TaNb2Co2Al7 (Cm), -0.75% uniaxial strain along [010]; PET-OMat-S (machine-learned potential); energy difference ΔE with respect to the unstrained lattice: 0.748 meV atom⁻¹; uniaxial stress (tension positive): -2.075 GPa